Relaxed structures from a DFT study of O2 adsorbed on bare diamond(100), with symmetric dimers (2×1)

They can include metastable forms and reference structures, such as a clean host or a free molecule. Learned potentials proposed many of the starting structures, and made any amorphous part.

A slab (C128H16O2), relaxed in r2SCAN+rVV10 with the first 64 atoms held:
146
Lattice="10.0616 0 0 0 10.0616 0 0 0 24" pbc="T T F"
H 0.001 0.067 5
H 2.516 0.067 5
H 5.032 0.066 5
H 7.547 0.067 5
H 0.001 2.549 5.038
H 2.516 2.549 5.038
H 5.032 2.549 5.038
H 7.547 2.549 5.038
H 0 5.096 5.001
H 2.516 5.096 5.001
H 5.031 5.096 5.001
H 7.546 5.096 5.001
H 0 7.579 5.038
H 2.516 7.579 5.038
H 5.031 7.579 5.038
H 7.546 7.579 5.038
C 0.001 0.481 6.013
C 2.516 0.481 6.013
C 5.032 0.481 6.013
C 7.547 0.481 6.013
C 0.001 2.103 6.038
C 2.516 2.103 6.038
C 5.032 2.103 6.038
C 7.547 2.103 6.038
C 0.001 5.511 6.014
C 2.516 5.511 6.014
C 5.031 5.511 6.014
C 7.547 5.511 6.014
C 0 7.133 6.038
C 2.516 7.133 6.038
C 5.031 7.133 6.038
C 7.547 7.133 6.038
C 1.258 0.115 6.818
C 3.774 0.115 6.818
C 6.289 0.115 6.818
C 8.805 0.115 6.818
C 1.258 5.146 6.818
C 3.774 5.146 6.818
C 6.289 5.146 6.818
C 8.804 5.146 6.818
C 1.258 2.451 6.853
C 3.774 2.451 6.853
C 6.289 2.451 6.853
C 8.805 2.451 6.853
C 1.258 7.481 6.852
C 3.774 7.481 6.853
C 6.289 7.481 6.853
C 8.804 7.481 6.853
C 1.258 3.819 7.641
C 3.774 3.819 7.641
C 6.289 3.819 7.641
C 8.804 3.819 7.641
C 1.258 8.85 7.641
C 3.774 8.85 7.641
C 6.289 8.85 7.641
C 8.804 8.85 7.641
C 1.258 1.255 7.83
C 3.774 1.255 7.829
C 6.289 1.255 7.83
C 8.805 1.255 7.829
C 1.258 6.286 7.829
C 3.774 6.286 7.83
C 6.289 6.286 7.83
C 8.804 6.286 7.83
C 0 3.82 8.563
C 2.517 3.82 8.564
C 5.031 3.82 8.566
C 7.546 3.82 8.564
C 2.513 8.85 8.569
C 0 8.851 8.564
C 5.031 8.851 8.566
C 7.549 8.85 8.569
C 0.001 1.259 8.679
C 2.517 1.258 8.68
C 5.031 1.258 8.681
C 7.546 1.258 8.68
C 0 6.288 8.68
C 2.514 6.29 8.684
C 5.032 6.289 8.682
C 7.548 6.29 8.684
C 0 2.564 9.439
C 2.517 2.564 9.439
C 5.031 2.564 9.44
C 7.546 2.564 9.439
C 0 7.594 9.439
C 5.031 7.595 9.441
C 2.508 7.593 9.452
C 7.555 7.593 9.452
C 0 0.015 9.593
C 2.516 0.015 9.595
C 5.031 0.013 9.598
C 7.546 0.015 9.595
C 0.001 5.042 9.592
C 2.517 5.043 9.595
C 5.031 5.045 9.598
C 7.546 5.042 9.595
C 1.259 2.566 10.276
C 3.774 2.566 10.278
C 6.289 2.566 10.278
C 8.804 2.566 10.276
C 1.236 7.596 10.294
C 3.773 7.596 10.281
C 6.29 7.596 10.281
C 8.826 7.596 10.295
C 1.26 0.018 10.529
C 3.773 0.013 10.539
C 6.289 0.013 10.539
C 8.803 0.018 10.53
C 1.26 5.04 10.529
C 3.773 5.044 10.538
C 6.289 5.044 10.539
C 8.803 5.04 10.53
C 1.259 1.375 11.322
C 3.774 1.374 11.325
C 6.289 1.374 11.325
C 8.804 1.375 11.322
C 1.259 3.71 11.346
C 8.804 3.71 11.347
C 1.253 6.394 11.319
C 3.772 6.405 11.327
C 6.291 6.405 11.327
C 8.81 6.394 11.319
C 1.253 8.753 11.344
C 8.81 8.753 11.344
C 3.774 3.711 11.35
C 6.289 3.711 11.35
C 3.772 8.741 11.351
C 6.291 8.741 11.351
C 0.001 1.838 12.01
C 2.516 1.838 12.012
C 5.031 1.838 12.014
C 7.547 1.838 12.012
C 0.001 3.235 12.026
C 2.516 3.235 12.028
C 5.031 3.235 12.029
C 7.547 3.235 12.028
C 2.508 6.871 12.007
C 5.031 6.869 12.017
C 7.555 6.871 12.007
C 2.508 8.264 12.022
C 5.031 8.266 12.032
C 7.554 8.264 12.023
C 0.001 6.799 12.085
C 0.001 8.336 12.102
O 0.003 6.803 13.529
O 0.003 8.3 13.545
